First-principles data

[DD-PBE0 on HSE06 geometries] monoclinic HfO2 (space group P21/c), P on Hf's site, charge 0, spin 1/2, about C1 symmetry, nucleus: O with 3 Hf at 2.06 to 2.16 Å, 2.76 Å from the atom with the most spin (remark: this charge is never the stable one): isotropic ¹⁷O hyperfine coupling a = -14.8 MHz, axial ¹⁷O hyperfine coupling b (A∥ = a + 2b) = -4.15 MHz, quadrupole coupling eQVzz/h of ¹⁷O = -0.91 MHz, net spin on the atom (in its Voronoi cell) = 0.030 electrons
[DFT (r2SCAN)] amorphous InGaZnO4 of low density (4.75 g/cm³), O atom (neighbours Ga at 1.88 Å (which has 4 O), Ga at 1.91 Å (4 O), In at 2.29 Å (5 O); 2.28 Å from the defect) at an O vacancy (charge +2; the missing O was bonded to 2 In and 1 Ga; nearest metals In at 1.9 Å, In at 2.5 Å, Ga at 2.7 Å, Ga at 3.4 Å and In at 3.8 Å) (remark: such values missed their lab check; a learned potential made the glass): quadrupole coupling C_Q of ¹⁷O = 6.73 MHz, field-gradient asymmetry η = 0.55
[transition-state theory on HSE06-D3(BJ)//r2SCAN+rVV10 with a CCSD(T) cluster correction] α-cristobalite SiO2 cut along the (101) plane and hydroxylated to 4.9 Q³ Si–OH groups per nm², etch step (*O)3SiF + CHF3(g) → (*O)2SiF2 + *OCHF2 (CHF3 breaking the Si-O back bond), lateral cell size: 1.63 nm² (remark: r2SCAN+rVV10 missed its lab check on barriers): log10 of the rate of crossing the barrier in s⁻¹ (from the gas at 1 Torr, per free site, 25 °C) = -47.4, log10 of the rate of crossing the barrier in s⁻¹ (from the gas at 1 Torr, per free site, 250 °C) = -26.3, log10 of the rate of crossing the barrier in s⁻¹ (from the gas at 1 Torr, per free site, 600 °C) = -14.9, log10 of the rate constant of crossing the barrier in s⁻¹ (from the adsorbed state, 25 °C) = -41.2, log10 of the rate constant of crossing the barrier in s⁻¹ (from the adsorbed state, 250 °C) = -18.4, log10 of the rate constant of crossing the barrier in s⁻¹ (from the adsorbed state, 600 °C) = -6.2
[PBEsol + Landauer transport] W impurity at the hcp Ru (11-22)[1-100] symmetric tilt GB, substitutional at Ru site, 1.06 solute atoms/nm² (remark: the same calculation in r2SCAN missed its lab check on pure metals' clean boundaries; may not be converged): specific resistance added to the clean boundary's = 0.038 fΩ m², specific resistance = 0.431 fΩ m², mean electron reflection probability = 41.9 %, Landauer conductance per area = 0.9715 ×10¹⁵ S/m²
[CCSD(T)//ωB97X-D3(BJ)] the gas-phase dissociative ionization e⁻ + Ru(CO)2(CNMe) → Ru(CO)(CNMe)⁺ + CO + 2 e⁻, CNMe: methyl isocyanide (remark: not checked against measurements): thermochemical threshold energy at 0 K = 8.37 eV
[HSE06-D3(BJ)//r2SCAN+rVV10] otherwise clean 2×1-reconstructed Si(001) with one C atom at the closest like top site that shares no bond with the site, reaction SiH3* → SiH2* + H* (decomposition of an adsorbed fragment; the group's H moves to a surface Si atom that is three or more bonds from its site, and its Si atom bonds to a surface Si atom that is bonded to its site) at the two atoms of one dimer (Si-SiH3 and Si-H), 2.36 nm² simulation cell (remark: r2SCAN+rVV10 missed its lab check on barriers; a bare dimer is flat rather than buckled in some state; a lower path may exist; a spin crossing wasn't calculated; a structure isn't fully relaxed; its electronic state is in doubt; the product isn't quite the equation's): reverse barrier (from an intermediate) = 0.41 eV
[DFT (r2SCAN)] SiGe (F-43m) with C on 6.25% of the Si sites (1.5×10²¹ cm⁻³), ordered alloy, periodic array of neutral dopants, at the undoped r2SCAN lattice, no spin-orbit coupling (remark: the same calculation in HSE06 missed its lab check; other states lie between the host-like edges): theoretical change in the band gap on doping (between the host-like band edges) = 0.015 eV
[hybrid DFT (HSE06)] interstitial hydrogen near the interfaces of a HfO2/SiO2 bilayer dielectric on Si(001), upper (001) Si/SiO2 face, interface 1, 1.0 Å into Si, bonded to 2 Si (charge +1) or 1 Si (charge -1) (remark: one site in one model; its depth differs with its charge): net spin moment (charge state -1) = 0.00 μB, length of the H atom's shortest bond, to Si (charge state -1) = 1.497 Å, intrinsic atomic orbital (IAO) charge of the H atom (charge state -1) = -0.19 e